DFT results

HSE06 gives the boron-phosphorus pair (B$_\text{Si}$–P$_\text{Si}$) in sinoite (Si$_{2}$N$_{2}$O) (remark: some electrons of B_Si–P_Si(-4) may be the host's own; B_Si–P_Si(-4) may not be converged; the host may rearrange around B_Si–P_Si(-4)) a total magnetic moment in charge state -4 of 0 Bohr magnetons.

HSE06 gives Ta on Hf's site in HfO2 (Pca21) (remark: some electrons of Ta_Hf(-3) may be the host's own) a total magnetic moment in charge state -3 of 0 Bohr magnetons.